Computed values

Crystal; Case; Method; Remark; Ionization potential (IP) [eV]
MoS₂; sheet; HSE06; -; 6.30
ordered MoS₁.₅Se₀.₅; sheet, biaxially strained in plane by +1.2%; BLYP; doubtful; 5.66